Computed values

revPBE predicts that orthorhombic tridymite (O2Si) (C2221, orthorhombic) (+3% [010] uniaxial strain) (remark: doubtful) has a hole conductivity effective mass (directional harmonic mean) of 3.211 m_0.

LDA gives Sn4S5Se3 (P3m1) (+1% biaxial strain in the (0001) plane) (remark: doubtful: the gap is so narrow that the bands may be inverted) a hole conductivity effective mass (directional harmonic mean) of 0.599 m_0.

r²SCAN predicts that I2Sr (Fm-3m, cubic) (under biaxial strain of -1.5% in the (001) plane) has a hole conductivity effective mass (directional harmonic mean) of 0.607 m_0, an energy relative to the unstrained structure of 3.860 meV/atom and an average of the two in-plane principal stresses (tension taken as positive) of -0.931 GPa.

Experiment gives unstrained SiC (6H, P63mc) a hole mass of 1 m_e. GFN1-xTB (tight binding) predicts that 6H-SiC (P63mc) (-1.2% biaxial strain in the (11-20) plane) has a hole conductivity effective mass (directional harmonic mean) of 0.863 m_0.

PW91 gives Cs2PtC2 (P-3m1) (remark: doubtful) a hole conductivity effective mass (directional harmonic mean) of 0.396 m_0.

PBE+SOC gives rutile GeO2 (P42/mnm, tetragonal) (pressurized to 6 GPa) a hole conductivity effective mass (directional harmonic mean) of 1.225 m_0.

GGA-PBEsol gives Cd4MgSe2Te3 (I-4m2, tetragonal) a hole conductivity effective mass (directional harmonic mean) of 0.191 m_0.

LDA gives MgZnO2 (Cm) (at 12 GPa) a hole conductivity effective mass (directional harmonic mean) of 0.875 m_0.

mBJ gives Mg6N2PSb (P4/mmm, tetragonal) a hole conductivity effective mass (directional harmonic mean) of 0.319 m_0.

rev-vdW-DF2 predicts that GeSb2Sc2Te7 (P3m1, trigonal) has a hole conductivity effective mass (directional harmonic mean) of 0.292 m_0.

LDA gives Ca5O6Zn (P-3m1, trigonal) a hole conductivity effective mass (directional harmonic mean) of 0.885 m_0.

optB88-vdW gives zinc-blende CSn (F-43m, cubic) a hole conductivity effective mass (directional harmonic mean) of 0.206 m_0, a G_Hill of 88.28 GPa, a VRH Young's modulus of 209.9 GPa, a second-order elastic constant C11 of 190.7 GPa, a second-order elastic constant C12 of 73.26 GPa and a second-order elastic constant C44 of 116.0 GPa.

mBJ predicts that Al4As5Ga (Cm, monoclinic) (-3% strain along the [001] axis, no transverse cell relaxation) has a hole conductivity effective mass (directional harmonic mean) of 0.302 m_0.

GGA-PBE gives AlGa2LuS6 (R3, rhombohedral) a hole conductivity effective mass (directional harmonic mean) of 1.192 m_0.

r²SCAN predicts that O7Sb2Sn2 (Fd-3m, cubic) has a hole conductivity effective mass (directional harmonic mean) of 2.571 m_0.

r²SCAN gives GeO4Si (P21/c, monoclinic) (under biaxial strain of +2.25% in the (001) plane) a hole conductivity effective mass (directional harmonic mean) of 1.355 m_0, an energy relative to the unstrained structure of 12.48 meV/atom and an average of the two in-plane principal stresses (tension taken as positive) of 10.37 GPa.